Simulation summary

| formula | system | method | remark | result |
|---|---|---|---|---|
| a-HfO₂ (6.7 OH/nm²) | reaction O-[C3H9Si]* + InCp → O-In* + [C3H9Si]C5H5 (InCp = (cyclopentadienyl)indium) at a full inhibitor layer of (dimethylamino)trimethylsilane (bound by SiMe3(NMe2) + H* → SiC3H9* + C2H7N; 2.5 per nm²), less one molecule per cell,, at a gas pressure of 10 Pa, in a 1.19 nm² simulation cell | transition-state theory on rev-vdW-DF2//r²SCAN+rVV10 | not checked against measurements; one patch of a glass that a learned potential made; with estimated vibrations | log10[k(250 °C)/s⁻¹] for the adsorbed precursor state reacting -11.2 |
| bare cubic TaN(100), distorted | reaction HfCl4 → HfCl3* + Cl* at a full inhibitor layer of acetic acid (bound by AcOH → C2H3O2* + ½ H2; 5.2 per nm²), 1.54 nm² cell, gas at 10 Pa | transition-state theory on optB88-vdW//r²SCAN+rVV10 | not checked against measurements; its electronic state is in doubt; the ideal slab's distortion is peculiar to this cell; with estimated vibrations | log10[k(250 °C)/s⁻¹] for the adsorbed precursor state reacting -5.9 |
| amorphous MoO3 with 4.1 OH per nm² (a model of molybdenum's native oxide) | reaction O-[C3H9Si]* + MoCl5 → O-MoCl4* + [C3H9Si]Cl at a full inhibitor layer of (dimethylamino)trimethylsilane (bound by SiMe3(NMe2) + H* → SiC3H9* + C2H7N; 2.7 per nm²), 1.46 nm² cell, gas at 10 Pa | transition-state theory on optB88-vdW//r²SCAN+rVV10 | not checked against measurements; an unconfirmed saddle; one patch of a glass that a learned potential made; with estimated vibrations | log10[k(400 °C)/s⁻¹] for the adsorbed precursor state reacting -7.6 |
| bare molybdenum(110) | reaction CoCp(CO)2 → Co(C5H5)(CO)* + CO* (CoCp(CO)2 = dicarbonyl(cyclopentadienyl)cobalt), at a gas pressure of 10 Pa, in a 1.12 nm² simulation cell | transition-state theory on rev-vdW-DF2//r²SCAN+rVV10 | this method missed its lab check on sticking probabilities; a structure isn't fully relaxed; the adsorbed molecule has a nearly broken bond | log10[k(250 °C)/s⁻¹] for the adsorbed precursor state reacting 7.5 |
| bare copper(111) | reaction [C4H9N]H* + RuO4 → [C4H9N]ORuO2(OH)* at a full inhibitor layer of butylamine (bound by BuNH2 → C4H10N* + ½ H2; 6.1 per nm²), at a gas pressure of 10 Pa, in a 1.48 nm² simulation cell | transition-state theory on rev-vdW-DF2//r²SCAN+rVV10 | not checked against measurements; an unconfirmed saddle; the adsorbed precursor is ionized, so this holds only at about one per cell; with estimated vibrations | log10[k(250 °C)/s⁻¹] for the adsorbed precursor state reacting 0.3 |
| bare platinum(111) | reaction Ru(tmm)(CO)3 → C7H5O3Ru* + H* (by C-H scission; Ru(tmm)(CO)3 = tricarbonyl(trimethylenemethane)ruthenium) at a full inhibitor layer of acetic acid (bound by AcOH → C2H3O2* + ½ H2; 7.2 per nm²), at a gas pressure of 10 Pa, in a 1.67 nm² simulation cell | transition-state theory on optB88-vdW//r²SCAN+rVV10 | not checked against measurements; a structure isn't fully relaxed; an inhibitor lifts off the surface, over an unknown barrier; from a constrained structure, not a true saddle; includes a rearrangement of the surface; other bonds change too; the inhibitors move aside, over an unknown barrier; with estimated vibrations | log10[k(250 °C)/s⁻¹] for the adsorbed precursor state reacting -24.7 |
| bare ruthenium(0001) | reaction [C4H9S]* + Ta(NtBu)(NMe2)3 → NMe2* + [C4H9S]Ta(NtBu)(NMe2)2 (Ta(NtBu)(NMe2)3 = (tert-butylimido)tris(dimethylamido)tantalum) at a full inhibitor layer of butanethiol (bound by BuSH → C4H9S* + ½ H2; 5.7 per nm²), less one molecule per cell,, at a gas pressure of 10 Pa, in a 1.57 nm² simulation cell | transition-state theory on rev-vdW-DF2//r²SCAN+rVV10 | not checked against measurements; from a constrained structure, not a true saddle; with estimated vibrations | log10[k(250 °C)/s⁻¹] for the adsorbed precursor state reacting -41.5 |
| a-SiO₂ (4.1 OH/nm²) | reaction O-H* + Ta(NtBu)(NMe2)3 → O-Ta(NHtBu)(NMe2)3* (Ta(NtBu)(NMe2)3 = (tert-butylimido)tris(dimethylamido)tantalum) at a full inhibitor layer of (dimethylamino)trimethylsilane (bound by SiMe3(NMe2) + H* → SiC3H9* + C2H7N; 2.8 per nm²), at a gas pressure of 10 Pa, in a 1.45 nm² simulation cell | transition-state theory on rev-vdW-DF2//r²SCAN+rVV10 | not checked against measurements; one patch of a glass that a learned potential made; the slab has a lower form; with estimated vibrations | log10[k(250 °C)/s⁻¹] for the adsorbed precursor state reacting -13.5 |